- Rb2TeSe2 (Cmc21): r²SCAN+rVV10 density ρ 4.39 g/cm3, signed distance to the hull of all other phases (positive above) -56 meV per atom, atomisation energy per atom 2.89 eV atom⁻¹
- rhombohedral HfZn3Ga3 (#166): DFT (r2SCAN) density ρ 7.82 g/cm3, signed distance to the hull of all other phases (positive above) 47 meV per atom, atomisation energy per atom 2.95 eV atom⁻¹, density of states at the Fermi energy 0.27 per eV per atom
- hexagonal Te2Se (#186): r²SCAN+rVV10 density ρ 6.07 g/cm3, signed distance to the hull of all other phases (positive above) 56 meV per atom, atomisation energy per atom 2.53 eV atom⁻¹
- Au3PTe4 (Pmn21): r²SCAN+rVV10 density ρ 8.17 g/cm3, signed distance to the hull of all other phases (positive above) 199 meV per atom, atomisation energy per atom 3.01 eV atom⁻¹, density of states at the Fermi energy 0.08 per eV per atom
- Mg2VO3 (Immm): r²SCAN+U+rVV10 density ρ 4.30 g/cm3, signed distance to the hull of all other phases (positive above) 7 meV per atom
- orthorhombic Y3Ge7 (#65): DFT (r2SCAN) density ρ 6.22 g/cm3, signed distance to the hull of all other phases (positive above) 89 meV per atom, atomisation energy per atom 4.48 eV atom⁻¹, density of states at the Fermi energy 0.29 per eV per atom
- YNiSi (Pnma): DFT (r2SCAN) density ρ 5.73 g/cm3, signed distance to the hull of all other phases (positive above) 9 meV per atom, atomisation energy per atom 5.31 eV atom⁻¹, density of states at the Fermi energy 0.55 per eV per atom
- tetragonal MgCdO2 (#141): DFT (r2SCAN) density ρ 6.17 g/cm3, signed distance to the hull of all other phases (positive above) 88 meV per atom, atomisation energy per atom 4.14 eV atom⁻¹
- wurtzite mercury sulfide: r²SCAN+rVV10 density ρ 7.54 g/cm3, signed distance to the hull of all other phases (positive above) 44 meV per atom, atomisation energy per atom 2.11 eV atom⁻¹, density of states at the Fermi energy 0.00 per eV per atom [observed: HgS (F-43m): cohesive energy = 95 kcal/mol, or 2.06 eV per atom (four-coordinate structure); HgS (phase not stated): density = 8.124 g/cm³ (specific gravity relative to water)]
- BeZnSi2P4 (I-4): r²SCAN+rVV10 density ρ 2.99 g/cm3, signed distance to the hull of all other phases (positive above) 10 meV per atom, atomisation energy per atom 4.09 eV atom⁻¹
- cubic CoSn (#198): DFT (r2SCAN) density ρ 9.28 g/cm3, signed distance to the hull of all other phases (positive above) 234 meV per atom, atomisation energy per atom 3.76 eV atom⁻¹, density of states at the Fermi energy 0.12 per eV per atom
- ZnC5PO3NH6Cl2 (P21/c): r²SCAN+D4 density ρ 2.02 g/cm3, signed distance to the hull of all other phases (positive above) 154 meV per atom
- Pd4InSi (Pmc21): DFT (r2SCAN) density ρ 10.11 g/cm3, signed distance to the hull of all other phases (positive above) 28 meV per atom, atomisation energy per atom 4.51 eV atom⁻¹, density of states at the Fermi energy 0.22 per eV per atom
- tetragonal AgGaGeTe4 (#82): r²SCAN+rVV10 density ρ 5.86 g/cm3, signed distance to the hull of all other phases (positive above) -11 meV per atom, atomisation energy per atom 3.10 eV atom⁻¹
- Y3TcO7 (Amm2): DFT (r2SCAN) density ρ 5.58 g/cm3, signed distance to the hull of all other phases (positive above) 18 meV per atom, atomisation energy per atom 6.69 eV atom⁻¹
- YNi5Zn7 (Imm2): DFT (r2SCAN) density ρ 7.99 g/cm3, signed distance to the hull of all other phases (positive above) 24 meV per atom, atomisation energy per atom 3.20 eV atom⁻¹, density of states at the Fermi energy 0.45 per eV per atom
- Y4GeS3 (R-3m): DFT (r2SCAN) density ρ 4.86 g/cm3, signed distance to the hull of all other phases (positive above) 61 meV per atom, atomisation energy per atom 5.63 eV atom⁻¹, density of states at the Fermi energy 0.26 per eV per atom
- chondrodite Mg5Si2O8F2: r²SCAN+rVV10 density ρ 3.24 g/cm3, signed distance to the hull of all other phases (positive above) -3 meV per atom, atomisation energy per atom 5.81 eV atom⁻¹ [observed: density = 3.16 g/cm³ (chondrodite, synthetic, measured specific gravity)]
- fluoborite (Mg3(BO3)F3): r²SCAN+rVV10 density ρ 3.05 g/cm3, signed distance to the hull of all other phases (positive above) -18 meV per atom, atomisation energy per atom 5.68 eV atom⁻¹ [observed: density = 2.96 g/cm³ (nocerine)]
- antiperovskite Fe3PtN: DFT (r2SCAN) density ρ 10.99 g/cm3, signed distance to the hull of all other phases (positive above) -8 meV per atom, atomisation energy per atom 5.11 eV atom⁻¹, density of states at the Fermi energy 0.66 per eV per atom
- Hf4Ir7Si6 (Im-3m): DFT (r2SCAN) density ρ 14.32 g/cm3, signed distance to the hull of all other phases (positive above) -13 meV per atom, atomisation energy per atom 7.14 eV atom⁻¹, density of states at the Fermi energy 0.20 per eV per atom
- Cu2GaS3 (Cc): DFT (r2SCAN) density ρ 4.46 g/cm3, signed distance to the hull of all other phases (positive above) -4 meV per atom, atomisation energy per atom 3.83 eV atom⁻¹, density of states at the Fermi energy 0.50 per eV per atom
- monoclinic Fe5Ge2 (#12): DFT (r2SCAN) density ρ 8.06 g/cm3, signed distance to the hull of all other phases (positive above) 59 meV per atom, atomisation energy per atom 4.45 eV atom⁻¹, density of states at the Fermi energy 0.52 per eV per atom
- orthorhombic lithium borohydride monoammoniate (#62): r²SCAN+rVV10 density ρ 0.74 g/cm3, signed distance to the hull of all other phases (positive above) -14 meV per atom, atomisation energy per atom 3.30 eV atom⁻¹ [observed: density = 0.673 g/cm³ (powder)]
- tetragonal SrCuF4 (#140): r²SCAN+U density ρ 4.45 g/cm3, signed distance to the hull of all other phases (positive above) -9 meV per atom
- orthorhombic MgSn2O5 (#63): DFT (r2SCAN) density ρ 5.46 g/cm3, signed distance to the hull of all other phases (positive above) 57 meV per atom, atomisation energy per atom 4.90 eV atom⁻¹
- tetragonal Fe2MnAl (#139): DFT (r2SCAN) density ρ 6.35 g/cm3, signed distance to the hull of all other phases (positive above) 85 meV per atom, atomisation energy per atom 4.14 eV atom⁻¹, density of states at the Fermi energy 0.73 per eV per atom
- cubic Sc2V2O7 (#227): r²SCAN+U density ρ 4.43 g/cm3, signed distance to the hull of all other phases (positive above) 56 meV per atom
- monoclinic cadmium tetraphosphide (#14): DFT (r2SCAN) density ρ 3.79 g/cm3, atomisation energy per atom 3.06 eV atom⁻¹ [observed: density = 3.9 g/cm³ (monoclinic)]
- SiAsS (P-1): r²SCAN+rVV10 density ρ 3.22 g/cm3, signed distance to the hull of all other phases (positive above) 67 meV per atom, atomisation energy per atom 4.01 eV atom⁻¹
- tetragonal Cs2HgSiTe4 (#121): r²SCAN+rVV10 density ρ 5.56 g/cm3, signed distance to the hull of all other phases (positive above) 6 meV per atom, atomisation energy per atom 2.82 eV atom⁻¹
- tetragonal SiAs4Se8 (#81): r²SCAN+rVV10 density ρ 4.44 g/cm3, signed distance to the hull of all other phases (positive above) 40 meV per atom, atomisation energy per atom 3.16 eV atom⁻¹